formula	symmetry	system	functional	remark	isotropic hyperfine parameter a for ²⁷Al [MHz]	b(²⁷Al) = (A_∥ − A_iso)/2 [MHz]
wurtzite aluminum nitride	-	pair made of a substitutional zinc impurity at the aluminum site and a substitutional zinc impurity at the aluminum site, charge -1, spin 1/2, about Cs symmetry, nucleus: Al with 4 N at 1.87 to 1.91 Å, 4.36 Å from the atom with the most spin, mean of 2 alike	r2SCAN on HSE06 geometries	the isotropic part lacks core polarization	-5.08	0.57
θ-Al2O3	C2/m	Hf on Al's site, charge 0, spin 1/2, on the Al site with 6 O at a mean 1.93 Å, about Cs symmetry, nucleus: Al with 6 O at 1.81 to 1.99 Å, 3.05 Å from the atom with the most spin, mean of 2 alike	r2SCAN on HSE06 geometries	the isotropic part lacks core polarization	67.6	1.74